Simulation summary

r2SCAN+rVV10 run on Al5BeMg9Cu4LiTe20 (space group P1, No. 1) finished: formation energy from the elements = -0.71 eV/atom
r2SCAN meta-GGA run on tellurite (tellurium dioxide) finished: bulk modulus = 28 GPa [observed: bulk modulus = 51.3 GPa (orthorhombic)]
r2SCAN meta-GGA run on Sc2PbS4 (space group Cmcm, No. 63) finished: magnetic moment = 0.00 μ_B/atom
r2SCAN+rVV10 run on Ba3Ag4 (space group Immm) finished: shear modulus G = 13 GPa, Young's modulus (Y) = 33 GPa
r2SCAN meta-GGA run on Pr2Pb2O7 pyrochlore (remark: 4f moments left out) finished: magnetic moment = 0.00 μ_B/atom
r2SCAN meta-GGA run on MnFe4Si3 (space group Cmcm) finished: bulk modulus = 177 GPa
r2SCAN+rVV10 run on Sn2RbAs2 (space group C2/m, No. 12) finished: theoretical density = 5.38 g/cm3, cohesive energy = 3.14 eV/atom, N(EF) = 0.174 per eV per atom
r2SCAN meta-GGA run on MgHfO3 (space group R-3), (0001) surface (remark: about 1.4 eV more on a face of like energy) finished: semi-local DFT ionization potential (IP) = 6.02 eV, CBM depth below vacuum (semi-local functional) = 0.40 eV
r2SCAN meta-GGA run on Zr2Sc4BaGeC4 (space group P2_1/m, No. 11) finished: calculated E_gap = 0.00 eV
r2SCAN+rVV10 run on La4Cs2Te5 (space group P-3m1, No. 164) finished: theoretical density = 5.23 g/cm3, energy relative to competing phases = 45 meV per atom, cohesive energy = 4.46 eV/atom
r2SCAN meta-GGA run on ZnUO4 (zinc uranate) (space group P2_1/c, No. 14) finished: electronic contribution to the dielectric constant from r2SCAN = 4.97
r2SCAN+U+rVV10 run on K2MoO4 (potassium molybdate) (space group Fd-3m, No. 227) finished: degree of flatness of the equilibrium particle shape = 1, crystal elongation from the Wulff construction = 1
r2SCAN+U run on Mo4Ag12O17 (space group R-3m, No. 166) finished: surface V_O formation energy = -0.03 eV
r2SCAN meta-GGA run on BiPt4Pd5 (space group I4/mmm, No. 139), (116) facet finished: electron work function = 4.98 eV
r2SCAN+rVV10 run on Sc3Cs2O2N2 (space group P-3m1, No. 164) finished: magnetic moment = 0.00 μ_B/atom
RPBE run on Nb2SnB3 (space group Immm), (001) surface finished: H adsorption energy (RPBE) = 0.70 eV
r2SCAN meta-GGA run on GaAl2N3 (space group P61) finished: shear modulus G = 126 GPa, Young's modulus (Y) = 314 GPa
r2SCAN meta-GGA run on Hf8O15F2 (space group P-1, No. 2) finished: magnetic moment = 0.00 μ_B/atom
r2SCAN+U run on RbNiO2 (space group I-42d) finished: cell volume per atom = 16.0 Å3/atom
r2SCAN meta-GGA run on Ni6GeP2 (space group P-62m, No. 189) finished: theoretical density = 7.96 g/cm3, energy relative to competing phases = 51 meV per atom, cohesive energy = 4.69 eV/atom, N(EF) = 0.56 per eV per atom
r2SCAN meta-GGA run on Cu3Ac2Sr4Ba6O6N6 (space group Immm, No. 71) finished: bulk modulus = 75 GPa
r2SCAN meta-GGA run on AlGa2Nb (space group I4/mmm, No. 139) finished: bulk modulus = 136 GPa
r2SCAN+rVV10 run on Sn3In3Au6Mg3Li7Na2 (space group P3m1, No. 156) finished: shear modulus G = 31 GPa, Young's modulus (Y) = 81 GPa
r2SCAN meta-GGA run on Cr3In2O12 (space group R-3, No. 148), silver in an interstitial position finished: V(host + one Ag atom) − V(host) = -13.0 Å^3, net spin moment change of the simulation cell after inserting one silver atom = 0.98 Bohr magnetons